With ωB97M-V//ωB97X-D3(BJ), we obtain for gaseous NiF3 (name: nickel trifluoride) a relative electronic energy of the doublet state (quartet = 0) of 0.45 eV.
With DFT-r2SCAN, we obtain for interstitial N in Ru2Al3 (I4/mmm) a defect relaxation volume (245-site supercell) of 6.6 Å3, a nearest defect atom–Al distance of 1.85 angstrom and a Bader charge of the N defect atom of -1.79 e.
Calculations on layered hexagonal (held flat) GaN with Sr on 8.33% of the cation sites and Sn on 8.33% of the cation sites (stress-free, one quasi-random Ga40Sr4Sn4N48 cell) with r2SCAN+rVV10 yield an ECN(Ga) of 3.6, a mean bond length of gallium atoms of 1.961 angstrom, an ECN(Sr) of 4.7, a mean bond length of strontium atoms of 2.372 angstrom, an ECN(Sn) of 4.7 and a mean bond length of tin atoms of 2.114 angstrom.
Calculations on wurtzite-structure ZnO containing 4.17 at.% lithium and 4.17 at.% indium relative to total cations (relaxed lattice parameters and positions (zero stress), one Zn₄₄Li₂In₂O₄₈ SQS, no configurational averaging) with r2SCAN+rVV10 (remark: not checked against measurements) yield a thickness-mode electromechanical coupling coefficient kt² of 10.2 %.
With HSE06-D3(BJ)//r2SCAN+rVV10, we obtain for the reaction O-H* + HfCp(NMe2)3 → O-Hf(C5H5)(NMe2)2* + HNMe2 (HfCp(NMe2)3 = (cyclopentadienyl)tris(dimethylamido)hafnium) at a full inhibitor layer of pivalic acid (bound by tBuCOOH + OH* → C5H9O2* + H2O; 3.3 per nm²) on amorphous HfO₂ with 6.7 OH/nm² (A = 1.19 nm² per cell) (remark: not checked against measurements; a surface atom is drawn up, over an unknown barrier; an unconfirmed saddle; one patch of a glass that a learned potential made) an ETS − E(separated reactants) of 2.04 eV, a transition-state energy relative to the adsorbed state of 2.73 eV and an increase in TS energy caused by the inhibitor, relative to the uninhibited surface, each at its best site of 3.79 eV.
Calculations on gaseous MoCp(NH2)2 (name: diamido(cyclopentadienyl)molybdenum) with ωB97M-V//ωB97X-D3(BJ) (remark: a ground state's spin is unsure) yield a Mo 4d contribution to the orbital occupied by the extra electron at the optimized anion geometry of 74 %, a Mo 5s contribution to the orbital occupied by the extra electron at the optimized anion geometry of 15 %, a C 2p contribution to the orbital occupied by the extra electron at the optimized anion geometry of 7 % and an rms radius of the added electron's orbital at the anion equilibrium geometry of 1.7 angstrom.
With transition-state theory with Eckart tunneling on PBE0-D3(BJ)//ωB97X-D3(BJ), we obtain for the gas-phase ligand exchange Ga(CH3)3 + SiCl4 → Ga(CH3)2Cl + SiCl3CH3 (remark: not checked against measurements) a log10 k at 100 °C (high-pressure limit, k in cm³ molecule⁻¹ s⁻¹) of -29.2, a log10 k at 200 °C (high-pressure limit, k in cm³ molecule⁻¹ s⁻¹) of -26.2, a log10 k at 300 °C (high-pressure limit, k in cm³ molecule⁻¹ s⁻¹) of -24.2 and a log10 k at 400 °C (high-pressure limit, k in cm³ molecule⁻¹ s⁻¹) of -22.8.
With HSE06+D3(BJ)//r2SCAN+rVV10, we obtain for a 2-atom Cu nanocluster on the CH₃-capped Si(111) surface, one CH₃ per top Si atom (lowest-energy geometry found, no chemical reaction with the support) (remark: the same calculation in r2SCAN+rVV10 missed its lab check; may include a change of the surface itself) a binding energy per atom relative to free atoms (positive = bound) of 1.25 eV.
Calculations on the AlBr₃* → AlBr₂* + Br* step on the Al-terminated γ-TiAl(110) slab with RPBE//rev-vdW-DF2 yield a forward activation barrier from the adsorbed reactant of 0.09 eV and a transition-state energy referenced to the vapor-phase reactant of -1.16 eV.
With optB88-vdW//rev-vdW-DF2, we obtain for the reaction Al(CH₃)₃Cl* + TaCl₄* → Al(CH₃)₂Cl* + Ta(CH₃)Cl₄* on the Al-terminated Al₃Ta(110) surface (remark: the same calculation in rev-vdW-DF2 missed its lab check; the program warned about an electronic state) an activation barrier with respect to the separately adsorbed reactants of 1.33 eV.
With rev-vdW-DF2, we obtain for the reaction CHNH* → CNH* + H* on Si-terminated TiSi(210) (axes b < c < a) (remark: this method missed its lab check) a forward activation barrier from the adsorbed reactant of 0.86 eV.
Calculations on an O atom (bonded to 2 In and 2 Ga at 1.86 to 2.20 Å) in amorphous ternary oxide containing indium and gallium in a mole ratio of 3 to 1 (non-defective cell, melt-quench realization 3) with DFT-r2SCAN (remark: such values missed their lab check; a learned potential made the glass) yield a C_Q(¹⁷O) of 1.92 MHz and a quadrupole asymmetry parameter η of 0.77.
Calculations on an O atom (neighbours Ga at 1.92 Å (which has 5 O), In at 2.08 Å (6 O), In at 2.11 Å (6 O)) in amorphous mixed oxide of indium, gallium and zinc in the atomic proportions 2:1:1 (non-defective cell, melt-quench realization 4) with DFT-r2SCAN (remark: not checked against measurements; a learned potential made the glass) yield an O 1s binding energy shift without final-state effects, relative to the O average in the defect-free film of -0.63 eV.
With rev-vdW-DF2//r2SCAN+rVV10, we obtain for the reaction O(surface) + Br2(g) → 2 Br(surface) + 1/2 O2(g) on Br-substituted m-ZrO₂(-111), initially bare, with 0.8 O per nm² removed and 2 Br added for each (surface area of 1.33 nm² per cell) (remark: not checked against measurements) a mean reaction energy between zero coverage and this coverage of -0.63 eV.
Calculations on the conversion of adsorbed Ti(NH)I₂ to adsorbed Ti(HI)NI on the N/Ti-terminated TiN(100) surface with RPBE//rev-vdW-DF2 yield a forward activation barrier from the adsorbed reactant of 2.87 eV.
Calculations on dissociation of adsorbed PH₃ into PH₂* and H* on Al-terminated RuAl(100) with rev-vdW-DF2 (remark: not checked against measurements) yield a reaction energy for separately adsorbed reactants and products of -0.50 eV.
With RPBE//rev-vdW-DF2, we obtain for the reaction HfCl4* + Si* → HfCl3* + SiCl* on Si-terminated HfSi(210) (axes b < c < a) (remark: the barrier may be too low, as DFT didn't follow the whole path) an activation barrier with respect to the separately adsorbed reactants of 1.53 eV.
With r2SCAN ΔSCF, we obtain for an O atom (neighbours In at 2.05 Å (which has 4 O), Zn at 2.12 Å (4 O), Zn at 2.14 Å (5 O), Zn at 2.19 Å (5 O); 2.74 Å from the defect) at an O vacancy (charge 0; the missing O was bonded to 1 In and 3 Zn; nearest metals In at 1.7 Å, Zn at 1.8 Å, Zn at 1.9 Å, Zn at 2.3 Å and Zn at 3.4 Å) in amorphous ternary oxide containing indium and zinc in a mole ratio of 1 to 3 (remark: not checked against measurements; a learned potential made the glass) an EB(O 1s) − ⟨EB(O 1s, defect-free film)⟩ of 0.09 eV.
Calculations on an anatase cell of 12 TiO₂ units in which neodymium replaces 2 of the titanium atoms and 1 oxygen atom is missing (most favorable arrangement found, P1 symmetry, no external stress, a ≤ b in the ideal anatase frame) with DFT (LDA) (remark: not checked against measurements; the anatase cell is partly reconstructed; includes local shifts around the defects) yield an average polar displacement of Ti along a of 0.033 angstrom, an average polar displacement of Ti along b of 0.023 angstrom, a mean Ti polar displacement ⟨uc⟩ of 0.009 angstrom and an ionic polarisation (point-charge model, formal valences) of 12.1 μC cm⁻².
Calculations on the reaction [CH3S]* + Ru(tmm)(CO)3 → [CH3S]Ru(tmm)(CO)2* + CO (Ru(tmm)(CO)3 = tricarbonyl(trimethylenemethane)ruthenium) at a full inhibitor layer of methanethiol (bound by MeSH → CH3S* + ½ H2; 6.1 per nm²), less one molecule per cell, on clean Cu(111) (in-plane cell area 1.48 nm², pressure of the gas 10 Pa) with transition-state theory on optB88-vdW//r2SCAN+rVV10 (remark: not checked against measurements; the separated products may be too high; with estimated vibrations) yield an Arrhenius activation energy for desorption of the gaseous product at 250 °C of 0.74 eV and a log10 of the desorption rate constant of the gaseous product in s⁻¹ at 250 °C of 6.9.
Calculations on interstitial Fe in α-Al2O3 (R-3c) (charge +2, no free-carrier scattering, 1e20 defects/cm³, averaged over directions) with r2SCAN + T-matrix and Boltzmann transport (remark: this method missed its lab check on dopants that give free carriers; the defect's scattering is probably a little low) yield a κL at 200 K of 53.1 W/m·K, a κL at 400 K of 22.8 W/m·K and a κL at 600 K of 15.3 W/m·K.
With LAK on r2SCAN geometries, we obtain for a Ga atom (bonded to 6 O at 1.94 to 2.15 Å) in amorphous mixed oxide of indium, gallium and zinc in the atomic proportions 3:1:2 (non-defective cell, melt-quench realization 2) (remark: such values missed their lab check; a learned potential made the glass) a ⁷¹Ga quadrupole coupling C_Q (eQV_zz/h) of 18.8 MHz.
With HSE06 at r2SCAN's lattice, we obtain for the point defect Hᵢ in hafnon (hafnium silicate) (charge -1, C2h symmetry, local vibrational mode: the 2nd highest of 2, a bend or wag of H across its bonds to Si and Si) a wave number within the harmonic approximation of 1450 1/cm.
With DFT-r2SCAN, we obtain for an H atom (neighbours Ga at 1.66 Å (which has 3 O), In at 1.98 Å (3 O); nearest O at 2.77 and 2.80 Å) at an O vacancy holding one H (charge 0; as H on metal; the missing O was bonded to 2 In and 1 Ga; nearest metals Ga at 1.8 Å, In at 2.0 Å, In at 3.0 Å, Zn at 3.1 Å and In at 3.8 Å) in low-density non-crystalline InGaZnO₄ (mass density 4.75 g/cm³) (remark: a learned potential made the glass; this form is never the stable one in HSE06) a s-projected atomic spin population (PAW sphere) of 0.001 electrons.
With PBEsol ΔSCF on r2SCAN+rVV10 geometries, we obtain for a surface N atom (bonded to H and Si, and to Hf of the adsorbate; accepting an H bond from N, donating an H bond to N; 0.1 Å above the adsorbate-free surface's top heavy atom) beside the adsorbed product of the step N-Hf(C5H5)(NMe2)2* + N2H4 → N-Hf(C5H5)(NMe2)(NHNH2)* + HNMe2 (earlier: HfCp(NMe2)3 binds at N-H and loses NMe2 as HNMe2) on β-Si₃N₄(0001) surface with 6.0 NH₂ and 6.0 NH groups per nm² (coverage = 0.67/nm2) (remark: its lab check passed, but had no case like this; the product may have lower forms) a N 1s binding energy (referenced to the vacuum level of the adsorbate-free surface, calibrated to one measured line) of 400.46 eV and a N 1s binding energy shift relative to the substrate peak of -0.09 eV.
With PBE0-D3(BJ), we obtain for the gas-phase reaction Pt(guan)2 → Pt(guan) + guan (guan: N,N'-diisopropyl-2-dimethylamidoguanidinato) a d_min(Pt-N) to the leaving ligand in the reactant of 2.053 angstrom, an upper end of the range of Pt–N distances to the leaving ligand in the optimized reactant structure of 2.070 angstrom, a total Wiberg-Mayer bond index to the leaving ligand of 0.91, a net Bader charge on the leaving group in the reactant of -0.35 e and a De (frozen fragment geometries) of 564 kJ mol⁻¹.
With transition-state theory on r2SCAN+rVV10, we obtain for one CH4 molecule in amorphous SiO₂ (densified) (remark: not checked against measurements; the glass is a bond-switching model; uncertain by an order of magnitude or more; a real film may be far more permeable) a decadic logarithm of the gas permeability coefficient in mol/(m s Pa), low-concentration limit, 25 °C, median of 5 model cells of -62.3, a decadic logarithm of the gas permeability coefficient in mol/(m s Pa), low-concentration limit, 200 °C, median of 5 model cells of -45.2, a decadic logarithm of the gas permeability coefficient in mol/(m s Pa), low-concentration limit, 400 °C, median of 5 model cells of -36.4 and a decadic logarithm of the gas permeability coefficient in mol/(m s Pa), low-concentration limit, 900 °C, median of 5 model cells of -27.5.
With rev-vdW-DF2, we obtain for the NiAl(110) slab with one Mo atom substituted at the Ni site 0.2 Å below its Al/Ni-terminated surface (remark: this method missed its lab check on pure metals) an E_sub (Mo from Mo(s), Ni to FM Ni(s)) of 1.85 eV and an energy of the impurity at this site relative to the same kind of site 4.2 Å deep (negative means more stable here) of 0.10 eV.
With DFT-PBEsol, we obtain for wurtzite-structure Al₀.₇₅Sc₀.₂₅N with 16.7% of its cation sites occupied by Ga ((0001) film, +1% biaxial strain, one Al₂₈Sc₁₂Ga₈N₄₈ SQS) (remark: not checked against measurements) a low-frequency dielectric constant for E ⊥ c, clamped cell of 10.06 and an ε33^S (static) of 13.44.
With ωB97M-V//ωB97X-D3(BJ), we obtain for the breakup of free Sc(NH₂)₃⁺ into the NH₂⁺ fragment ion and its neutral partner Sc(NH₂)₂ (remark: not checked against measurements) a dissociation energy D_0 of 7.11 eV.
With r2SCAN+rVV10//rev-vdW-DF2, we obtain for the reaction of gaseous TaF₅ with 39/4 SiH₂Cl₂(g) to give solid TaSi₂, 5/4 SiF₄(g), 13/2 SiHCl₃(g) and 13/2 H₂(g) (remark: this method missed its lab check, putting depositions too far uphill) a ΔEel for the reaction of -3.37 eV, a thermodynamic driving force as ΔG of reaction at 200 °C, each gas at 1 bar of -4.69 eV, a thermodynamic driving force as ΔG of reaction at 300 °C, each gas at 1 bar of -4.91 eV and a thermodynamic driving force as ΔG of reaction at 400 °C, each gas at 1 bar of -5.15 eV.
With DFT-r2SCAN, we obtain for InP (F-43m) with Ge on 3.7% of the P sites (7.3×10²⁰ cm⁻³) (periodic array of neutral dopants, at the undoped r2SCAN+rVV10 lattice) (remark: the same calculation in HSE06 missed its lab check) a spin-orbit correction to the optical mass of the rigid-band host at equal hole concentration of 7 %.